Simulation summary

Formula; System; Method; Remark; Electron collisional ionisation rate coefficient in a Maxwellian plasma with kT_e = 2 eV [m³/s]; Electron collisional ionisation rate coefficient in a Maxwellian plasma with kT_e = 3 eV [m³/s]; Electron collisional ionisation rate coefficient in a Maxwellian plasma with kT_e = 5 eV [m³/s]; Electron collisional ionisation rate coefficient in a Maxwellian plasma with kT_e = 10 eV [m³/s]
gaseous Ta(OEt); name: ethoxotantalum; binary-encounter-Bethe (BEB) theory on G0W0 levels//ωB97X-D3(BJ); not checked against measurements; 2.9e-15; 1.2e-14; 4.4e-14; 1.5e-13
gaseous SnCl2(OEt); name: dichloro(ethoxo)tin; binary-encounter-Bethe (BEB) theory on G0W0 levels//ωB97X-D3(BJ); not checked against measurements; 3.7e-16; 3.4e-15; 2.4e-14; 1.3e-13